DFT results

compound & symmetry & case & measured & functional & remark & Debye temperature (elastic) [K] \\
\hline
AuAg$_2$Bi$_4$ & No. 12 & in the AuAg$_2$Sn$_4$ lattice & - & r2SCAN meta-GGA & - & 130.2 \\
SrAg2S2 & P-3m1 & - & - & DFT (PBEsol) & - & 258.9 \\
alpha-MoB2 & P6/mmm & - & MoB2 (phase not stated): Debye temperature = 534 K (calorimetric, low-temperature heat capacity) & r2SCAN+rVV10 & - & 764.8 \\
TiIn$_7$ & No. 225 & - & - & DFT (PBEsol) & doubtful & 111.3 \\
Hf5In3 & Cmmm & - & - & DFT (PBEsol) & - & 249.8 \\
Cs$_2$BaZn$_2$Se$_4$ & No. 12 & - & - & DFT (PBEsol) & - & 166.6 \\
Co$_3$Ni & No. 123 & - & - & DFT (PBEsol) & - & 532.4 \\
PbB2HfO6 & R-3 & - & - & r2SCAN meta-GGA & - & 393.1 \\
MnAg$_3$ & No. 221 & - & - & r2SCAN meta-GGA & not the ground state & 246.0 \\
W$_2$Ru$_5$Al & No. 38 & in the W$_2$Ru$_5$Co lattice & - & DFT (PBEsol) & - & 403.4 \\
KSrSb & No. 194 & - & - & DFT (PBEsol) & - & 212.7 \\
NbPd$_4$Au$_3$ & No. 139 & - & - & PET-OMat-S (machine-learned potential) & - & 253.4 \\
TiTe$_3$Se & No. 40 & - & - & HSE06 hybrid DFT & - & 224.1 \\
LiSc$_2$BiO$_6$ & No. 146 & ordered R3 structure with 12% unlike-atom pairs & - & DFT (PBEsol) & - & 434.8 \\
KAg$_2$TlSe$_2$ & No. 164 & - & - & r2SCAN meta-GGA & - & 179.1 \\
MgHg$_2$ZnTe$_4$ & No. 115 & - & - & r2SCAN meta-GGA & - & 163.9 \\
K2Ca2SbBi & P4mm & - & - & DFT (PBEsol) & - & 161.1 \\
BaCa$_3$O$_4$ & No. 65 & - & - & DFT (PBEsol) & - & 492.3 \\
Fe$_2$Rh$_5$Cu & No. 139 & - & - & MACE-MPA-0 (machine-learned potential) & - & 426.7 \\
In$_2$AlP$_2$As & No. 8 & - & - & PET-MAD-S 1.6 (machine-learned potential) & - & 315.9 \\
Y$_2$GaAl & No. 123 & - & - & DFT (PBEsol) & - & 310.3 \\
NaCrTe$_2$ & No. 164 & - & - & r2SCAN meta-GGA & - & 241.8 \\
platinum monosilicide & No. 194 & in the PtGe lattice & - & DFT (PBEsol) & - & 282.6 \\
CdSbSe$_2$Cl & No. 12 & in the CdSbS$_2$Cl lattice & - & DFT (PBEsol) & - & 219.5 \\